Relaxed structures from a DFT study of Li on Zn's site at the S core of the 30° Shockley partial in ZnS (F-43m)

They can include metastable forms and reference structures, such as a clean host or a free molecule. Learned potentials proposed many of the starting structures, and made any amorphous part.

The defect in the dipole's cell (LiS288Zn287, charge +2, net moment 1 μB), relaxed in r2SCAN:
576
Lattice="20.4859 -18.6917 0.9476 19.2474 18.6917 -1.1336 0 0 15.2456" pbc="T T T"
Zn 12.671 9.684 -0.46
Zn 25.892 9.747 -0.517
S 12.694 12.039 -0.456
S 25.887 12.066 -0.472
S 21.546 5.828 -0.357
Zn 17.093 6.567 -0.361
Zn 23.724 6.629 -0.416
S 17.093 8.91 -0.394
S 23.706 8.951 -0.433
Zn 19.292 9.699 -0.387
S 19.312 12.037 -0.369
Zn 14.912 12.797 -0.383
Zn 21.509 12.833 -0.396
Zn 21.605 3.501 -0.272
S 21.554 15.169 -0.332
Zn 17.182 15.932 -0.294
S 24.025 -0.401 -0.064
Zn 19.615 0.382 -0.084
Zn 26.154 0.441 -0.096
S 22.01 -3.503 0.108
Zn 17.577 -2.734 0.115
Zn 24.203 -2.739 0.123
Li 13.026 0.37 0.117
S 15.404 -3.542 0.198
S 28.754 -3.44 0.225
Zn 15.463 -5.857 0.275
Zn 28.74 -5.824 0.31
S 13.272 -6.659 0.386
Zn 30.995 -2.776 0.547
Zn 8.84 -5.884 0.571
S 35.447 -3.547 0.634
Zn 11.027 -2.872 0.601
S 8.824 -3.56 0.663
Zn 4.501 -2.715 0.747
S 4.615 -0.378 0.835
S 31.186 -0.399 0.818
S 37.786 -0.418 0.766
Zn 35.614 0.378 0.812
Zn 2.431 0.409 0.904
Zn 8.864 0.424 0.906
S 35.752 2.707 0.994
Zn 4.823 3.528 1.071
Zn 31.471 3.601 1.124
S 9.274 2.709 1.154
S 31.446 5.897 1.196
Zn 7.11 6.618 1.222
Zn 29.259 0.628 1.325
S 10.932 -0.579 1.381
S 29.255 2.874 1.357
Zn 11.57 3.401 1.385
S 11.544 5.768 1.405
Zn 27.013 6.676 1.366
S 27.003 8.983 1.381
Zn 24.788 12.838 1.442
S 24.844 5.853 1.488
Zn 13.762 6.544 1.483
Zn 20.419 6.595 1.545
S 13.772 8.899 1.453
S 20.402 8.928 1.517
Zn 15.981 9.676 1.507
Zn 22.593 9.72 1.478
S 16.008 12.023 1.523
S 22.597 12.049 1.505
Zn 18.215 12.809 1.541
S 16.096 2.682 1.584
S 22.727 2.714 1.643
Zn 18.282 3.474 1.627
Zn 24.878 3.537 1.564
S 18.228 5.809 1.551
S 18.268 15.15 1.606
Zn 20.473 15.956 1.585
S 20.725 -0.402 1.846
S 27.328 -0.382 1.836
Zn 16.368 0.356 1.841
Zn 22.891 0.391 1.824
S 14.27 -0.51 1.939
S 23.091 -15.951 2.022
S 18.689 -3.512 2.034
S 25.361 -3.485 2.047
Zn 20.875 -2.732 2.001
Zn 18.712 -15.18 2.067
S 18.767 -12.851 2.141
S 25.375 -12.828 2.105
Zn 20.971 -12.057 2.106
S 20.991 -9.722 2.133
Zn 23.194 -8.943 2.129
S 23.19 -6.602 2.101
Zn 18.753 -5.841 2.114
Zn 25.392 -5.838 2.131
Zn 14.376 -2.779 2.15
Zn 27.569 -2.75 2.094
Zn 14.411 -12.042 2.23
S 27.621 -9.724 2.184
Zn 16.59 -8.952 2.19
S 16.559 -6.628 2.186
S 29.851 -6.605 2.234
S 14.387 -9.727 2.28
Zn 29.837 -8.972 2.278
Zn 12.181 -6.004 2.33
Zn 9.961 -8.967 2.409
Zn 32.077 -5.883 2.392
S 12.228 -3.707 2.356
S 9.95 -6.653 2.46
S 32.116 -3.521 2.455
Zn 34.357 -2.775 2.543
S 5.55 -3.526 2.649
Zn 7.732 -2.751 2.57
S 7.71 -0.413 2.72
S 34.492 -0.426 2.707
Zn 32.36 0.425 2.746
Zn 38.895 0.386 2.678
S 1.347 -0.395 2.816
Zn 5.583 0.449 2.793
Zn 34.7 3.518 2.91
S 32.486 2.735 3.013
S 5.911 2.757 2.991
Zn 8.161 3.501 3.047
S 8.209 5.835 3.141
Zn 30.347 6.668 3.118
Zn 28.116 3.636 3.275
S 28.139 5.924 3.261
Zn 10.442 6.564 3.29
S 10.452 8.924 3.251
Zn 25.892 9.748 3.297
S 25.89 12.068 3.335
S 12.755 2.642 3.369
S 14.898 5.791 3.405
Zn 17.102 6.571 3.449
Zn 23.723 6.628 3.397
S 17.093 8.911 3.417
S 23.706 8.951 3.379
Zn 12.669 9.679 3.351
Zn 19.292 9.698 3.424
S 12.693 12.034 3.355
S 19.309 12.035 3.444
Zn 14.911 12.794 3.428
Zn 21.506 12.83 3.419
S 11.023 -0.599 3.491
S 26.004 2.746 3.475
Zn 14.963 3.452 3.465
Zn 21.601 3.5 3.538
S 21.543 5.827 3.454
S 21.548 15.165 3.485
Zn 17.181 15.931 3.518
S 19.425 2.706 3.552
S 24.025 -0.402 3.744
Zn 13.202 0.367 3.738
Zn 19.617 0.383 3.748
Zn 26.153 0.441 3.713
S 17.451 -0.411 3.792
Zn 21.997 -15.169 3.934
S 22.011 -3.504 3.917
Zn 17.595 -2.733 3.946
Zn 24.203 -2.739 3.934
S 19.789 -15.971 3.966
S 22.065 -12.835 4.007
Zn 24.275 -12.053 4.013
S 24.304 -9.711 4.037
Zn 19.887 -8.949 4.04
S 19.868 -6.617 4.019
S 26.526 -6.586 4.048
Zn 22.064 -5.841 4
S 28.754 -3.441 4.037
S 15.48 -12.852 4.124
Zn 17.685 -12.062 4.055
S 17.686 -9.735 4.09
Zn 26.515 -8.942 4.081
Zn 15.466 -5.875 4.11
Zn 28.739 -5.825 4.122
S 15.426 -3.555 4.072
Zn 13.292 -8.98 4.211
Zn 11.053 -2.921 4.172
S 11.078 -9.715 4.304
S 13.274 -6.666 4.256
Zn 8.843 -5.877 4.376
S 8.842 -3.548 4.436
S 35.447 -3.55 4.446
Zn 30.995 -2.776 4.359
Zn 8.932 0.415 4.503
Zn 4.494 -2.723 4.574
S 31.186 -0.399 4.63
S 37.786 -0.418 4.576
Zn 35.614 0.379 4.623
S 4.586 -0.387 4.708
Zn 2.412 0.41 4.75
S 35.751 2.709 4.806
S 9.326 2.671 4.942
Zn 4.813 3.531 4.902
Zn 31.47 3.598 4.936
S 31.446 5.894 5.009
Zn 7.103 6.624 5.039
Zn 29.258 0.626 5.137
S 29.255 2.872 5.169
Zn 11.597 3.389 5.23
S 11.555 5.75 5.209
Zn 27.017 6.684 5.177
S 27.011 8.993 5.192
S 24.849 5.857 5.299
Zn 13.768 6.543 5.3
S 13.772 8.896 5.265
S 20.405 8.93 5.329
Zn 15.981 9.675 5.32
Zn 22.597 9.727 5.29
S 16.006 12.021 5.335
S 22.61 12.058 5.315
Zn 24.803 12.855 5.254
S 16.094 2.689 5.412
Zn 18.292 3.472 5.446
Zn 24.881 3.541 5.375
S 18.228 5.807 5.364
Zn 20.42 6.597 5.358
Zn 18.213 12.807 5.353
S 18.263 15.147 5.418
Zn 20.467 15.951 5.401
S 22.73 2.717 5.452
S 27.325 -0.382 5.647
Zn 22.904 0.395 5.636
S 20.743 -0.406 5.658
Zn 16.286 0.366 5.658
S 23.083 -15.949 5.84
Zn 20.889 -2.736 5.817
S 14.077 -0.421 5.757
Zn 18.711 -15.18 5.878
S 25.37 -12.826 5.923
Zn 20.97 -12.057 5.917
S 20.989 -9.722 5.945
Zn 23.193 -8.943 5.939
S 23.188 -6.601 5.912
Zn 18.763 -5.847 5.929
Zn 25.391 -5.838 5.943
S 18.706 -3.519 5.854
S 25.359 -3.485 5.858
Zn 14.288 -2.746 5.937
Zn 27.568 -2.749 5.904
S 18.766 -12.85 5.953
Zn 14.414 -12.056 6.045
S 27.619 -9.72 5.995
Zn 16.598 -8.96 6.008
S 16.573 -6.639 6.009
S 29.851 -6.605 6.044
S 14.399 -9.744 6.099
Zn 29.836 -8.971 6.09
Zn 12.147 -5.849 6.143
S 12.09 -3.506 6.148
Zn 9.969 -8.942 6.22
Zn 32.078 -5.883 6.203
S 9.951 -6.624 6.271
S 32.117 -3.521 6.266
Zn 34.358 -2.774 6.354
Zn 7.802 -2.733 6.382
S 5.598 -3.505 6.454
S 7.968 -0.395 6.469
S 34.494 -0.426 6.519
Zn 38.88 0.388 6.495
S 1.324 -0.402 6.64
Zn 5.762 0.407 6.577
Zn 32.362 0.426 6.558
Zn 34.701 3.52 6.725
S 5.945 2.737 6.79
S 32.486 2.736 6.826
Zn 8.185 3.484 6.847
S 8.218 5.827 6.938
Zn 30.347 6.675 6.928
Zn 28.116 3.638 7.086
S 28.14 5.927 7.071
Zn 10.447 6.56 7.098
S 10.455 8.921 7.058
Zn 25.893 9.749 7.107
S 25.89 12.068 7.149
S 12.737 2.652 7.204
S 14.898 5.789 7.222
Zn 23.725 6.629 7.207
S 17.095 8.912 7.229
S 23.707 8.952 7.19
Zn 12.67 9.68 7.162
Zn 19.295 9.7 7.236
S 12.693 12.035 7.166
Zn 14.912 12.795 7.24
Zn 21.513 12.834 7.228
S 26.005 2.748 7.286
Zn 14.954 3.449 7.301
Zn 21.607 3.501 7.35
S 21.546 5.828 7.265
Zn 17.103 6.572 7.263
S 19.315 12.038 7.254
S 21.562 15.17 7.291
Zn 17.182 15.931 7.332
S 19.431 2.707 7.365
Zn 19.612 0.382 7.538
Zn 26.156 0.442 7.527
S 17.439 -0.411 7.557
S 24.027 -0.401 7.559
Zn 21.992 -15.167 7.75
S 22.014 -3.504 7.735
Zn 17.576 -2.737 7.743
Zn 24.206 -2.738 7.748
Zn 13.016 0.369 7.688
S 19.785 -15.971 7.778
S 22.063 -12.833 7.819
Zn 24.271 -12.047 7.828
S 24.303 -9.707 7.848
S 19.87 -6.617 7.838
Zn 22.067 -5.842 7.815
S 15.393 -3.527 7.838
S 28.754 -3.439 7.847
S 15.48 -12.85 7.943
Zn 17.686 -12.063 7.87
S 17.689 -9.736 7.91
Zn 19.889 -8.95 7.856
Zn 26.514 -8.939 7.893
S 26.527 -6.585 7.858
Zn 15.456 -5.852 7.907
Zn 28.739 -5.822 7.932
Zn 13.289 -8.96 8.002
S 13.264 -6.643 8.021
S 11.078 -9.708 8.112
Zn 11.028 -2.823 8.137
Zn 8.843 -5.873 8.197
Zn 30.994 -2.776 8.169
S 8.833 -3.555 8.274
S 35.447 -3.549 8.258
Zn 4.513 -2.716 8.375
S 11.024 -0.549 8.427
S 31.185 -0.398 8.441
S 37.786 -0.419 8.396
Zn 35.615 0.377 8.438
S 4.631 -0.379 8.467
Zn 2.446 0.407 8.534
Zn 8.955 0.423 8.463
S 35.753 2.706 8.618
Zn 4.829 3.525 8.697
Zn 31.472 3.605 8.747
S 9.294 2.72 8.773
S 31.446 5.902 8.82
Zn 7.111 6.616 8.841
Zn 29.259 0.631 8.948
S 29.256 2.877 8.98
S 11.553 5.767 9.022
Zn 27.015 6.681 8.989
S 27.007 8.989 9.003
Zn 11.569 3.401 9.068
S 24.847 5.856 9.111
Zn 13.767 6.551 9.116
S 13.775 8.903 9.076
S 20.409 8.935 9.14
Zn 15.984 9.68 9.132
Zn 22.6 9.728 9.101
S 16.011 12.026 9.146
S 22.608 12.058 9.127
Zn 24.8 12.853 9.065
S 16.117 2.702 9.226
Zn 24.88 3.54 9.187
S 18.236 5.819 9.176
Zn 20.428 6.603 9.17
Zn 18.219 12.812 9.164
S 18.275 15.153 9.229
Zn 20.483 15.957 9.209
S 22.729 2.716 9.265
Zn 18.306 3.488 9.26
Zn 22.892 0.393 9.445
S 14.238 -0.426 9.54
S 20.725 -0.402 9.463
S 27.329 -0.38 9.46
Zn 16.383 0.382 9.472
S 23.096 -15.951 9.643
Zn 20.874 -2.732 9.625
Zn 18.713 -15.182 9.693
S 25.376 -12.83 9.726
Zn 20.973 -12.058 9.732
S 23.192 -6.602 9.725
Zn 18.751 -5.84 9.738
S 18.686 -3.51 9.658
S 25.363 -3.485 9.671
Zn 27.571 -2.748 9.717
S 18.769 -12.852 9.766
S 20.993 -9.724 9.758
S 27.621 -9.724 9.802
Zn 16.588 -8.944 9.816
Zn 23.196 -8.943 9.754
S 16.556 -6.62 9.813
Zn 25.394 -5.837 9.755
Zn 14.309 -2.745 9.76
Zn 14.409 -12.031 9.856
S 14.384 -9.714 9.909
Zn 29.836 -8.969 9.895
S 29.851 -6.603 9.853
Zn 9.964 -8.952 10.032
Zn 12.173 -5.932 9.958
Zn 32.078 -5.882 10.014
S 12.168 -3.636 9.975
S 9.954 -6.64 10.083
S 32.116 -3.52 10.077
Zn 34.356 -2.774 10.165
Zn 7.773 -2.714 10.193
S 5.581 -3.512 10.269
S 7.82 -0.382 10.324
S 34.49 -0.426 10.33
Zn 38.906 0.385 10.304
S 1.36 -0.395 10.444
Zn 5.674 0.431 10.403
Zn 32.359 0.427 10.369
Zn 34.7 3.52 10.532
S 32.486 2.737 10.635
S 5.924 2.754 10.607
Zn 8.168 3.502 10.672
Zn 30.348 6.678 10.741
S 8.212 5.843 10.756
Zn 28.117 3.64 10.898
S 28.141 5.929 10.883
Zn 10.441 6.58 10.903
S 10.453 8.937 10.866
Zn 25.896 9.754 10.92
S 12.759 2.671 11.003
S 14.904 5.805 11.032
Zn 23.727 6.632 11.02
S 17.098 8.919 11.04
S 23.71 8.956 11.002
Zn 12.671 9.685 10.974
Zn 19.298 9.704 11.047
S 12.695 12.04 10.977
S 25.895 12.073 10.96
Zn 21.515 12.837 11.04
S 26.006 2.748 11.097
Zn 14.961 3.464 11.11
S 21.548 5.832 11.078
Zn 17.108 6.579 11.076
S 19.317 12.041 11.066
Zn 14.914 12.798 11.051
S 21.565 15.171 11.107
Zn 17.184 15.933 11.139
S 19.433 2.712 11.182
Zn 21.608 3.505 11.164
Zn 26.153 0.443 11.335
S 11.031 -0.547 11.436
S 17.455 -0.403 11.4
S 24.025 -0.4 11.365
Zn 13.14 0.374 11.433
Zn 19.62 0.387 11.365
S 22.011 -3.503 11.538
S 19.794 -15.972 11.589
Zn 22.004 -15.172 11.557
S 22.069 -12.837 11.631
Zn 24.28 -12.055 11.637
S 19.869 -6.616 11.641
Zn 22.065 -5.84 11.623
Zn 17.574 -2.728 11.562
Zn 24.203 -2.738 11.557
S 15.481 -12.85 11.744
Zn 17.686 -12.061 11.677
S 17.689 -9.735 11.71
S 24.307 -9.712 11.66
Zn 19.888 -8.948 11.663
Zn 26.518 -8.943 11.703
S 26.528 -6.587 11.67
Zn 15.452 -5.842 11.726
Zn 28.74 -5.824 11.744
S 15.395 -3.523 11.672
S 28.755 -3.44 11.66
Zn 13.286 -8.944 11.835
S 11.079 -9.705 11.926
S 13.258 -6.626 11.884
Zn 11.046 -2.802 11.852
Zn 8.847 -5.863 11.998
Zn 30.995 -2.776 11.981
S 8.849 -3.544 12.067
S 35.449 -3.547 12.067
Zn 4.516 -2.717 12.191
S 37.787 -0.417 12.196
Zn 9.064 0.42 12.183
Zn 35.616 0.38 12.244
S 4.636 -0.381 12.321
S 31.184 -0.398 12.252
Zn 2.451 0.406 12.367
S 35.753 2.709 12.427
Zn 4.825 3.525 12.518
S 9.316 2.716 12.572
Zn 31.47 3.6 12.558
S 31.446 5.896 12.63
Zn 7.111 6.624 12.659
Zn 29.256 0.627 12.759
S 29.254 2.873 12.791
S 11.55 5.795 12.819
Zn 27.019 6.688 12.8
S 27.015 8.997 12.815
Zn 11.59 3.432 12.869
S 24.851 5.86 12.922
Zn 13.768 6.555 12.928
S 13.776 8.908 12.887
Zn 15.984 9.681 12.943
Zn 22.6 9.731 12.912
S 22.613 12.063 12.939
Zn 24.806 12.861 12.876
S 16.1 2.7 13.038
Zn 24.884 3.543 12.999
S 18.232 5.815 12.988
Zn 20.423 6.602 12.981
S 20.409 8.935 12.952
S 16.009 12.027 12.957
Zn 18.216 12.811 12.975
S 18.266 15.15 13.039
Zn 20.471 15.953 13.017
S 22.733 2.718 13.077
Zn 18.288 3.479 13.073
S 20.743 -0.403 13.277
S 27.325 -0.382 13.27
Zn 16.278 0.364 13.276
Zn 22.904 0.396 13.258
Zn 20.882 -2.733 13.435
S 14.123 -0.391 13.379
S 23.094 -15.952 13.461
Zn 18.714 -15.18 13.5
S 25.377 -12.829 13.545
Zn 20.973 -12.057 13.539
S 23.189 -6.601 13.535
Zn 18.759 -5.843 13.546
S 18.7 -3.516 13.465
S 25.359 -3.485 13.481
Zn 27.568 -2.75 13.528
S 18.768 -12.85 13.575
S 20.991 -9.722 13.567
S 27.622 -9.719 13.617
Zn 16.597 -8.954 13.623
Zn 23.195 -8.943 13.562
S 16.57 -6.633 13.615
Zn 25.393 -5.839 13.565
Zn 14.291 -2.673 13.564
Zn 14.413 -12.052 13.662
S 14.399 -9.74 13.71
Zn 29.839 -8.968 13.712
S 29.852 -6.602 13.667
Zn 9.973 -8.934 13.843
Zn 32.079 -5.881 13.826
Zn 12.142 -5.803 13.784
S 12.082 -3.457 13.834
S 9.955 -6.615 13.896
S 32.118 -3.519 13.889
Zn 34.359 -2.773 13.976
Zn 7.813 -2.73 13.998
S 5.606 -3.499 14.084
S 8.012 -0.389 14.134
S 34.493 -0.425 14.139
Zn 38.885 0.389 14.112
S 1.331 -0.4 14.248
Zn 5.79 0.408 14.209
Zn 32.361 0.426 14.18
Zn 34.702 3.519 14.344
S 5.944 2.738 14.417
S 32.486 2.736 14.447
Zn 8.18 3.496 14.467
Zn 30.347 6.671 14.55
S 8.218 5.837 14.568
Zn 28.116 3.637 14.709
S 28.139 5.926 14.694
Zn 10.45 6.569 14.719
S 10.455 8.93 14.684
S 12.683 2.666 14.781
S 14.894 5.784 14.841
S 26.005 2.747 14.91
Zn 14.88 3.425 14.901
S 19.432 2.707 14.988
S 17.453 -0.413 15.179
S 19.788 -15.97 15.399
Zn 21.996 -15.168 15.368
S 22.065 -12.834 15.441
Zn 24.274 -12.048 15.447
Zn 22.064 -5.841 15.436
Zn 17.686 -12.062 15.489
S 17.688 -9.735 15.526
S 24.305 -9.708 15.471
Zn 19.888 -8.948 15.475
Zn 26.517 -8.941 15.516
S 19.868 -6.616 15.456
S 26.527 -6.586 15.482
S 15.481 -12.851 15.56
Zn 13.291 -8.973 15.616
S 11.078 -9.712 15.733
